DFT results

KAuH2S2 in Pm was studied in r2SCAN, where its mean distance from the K site to its 16 nearest neighbours equals 3.401 Å.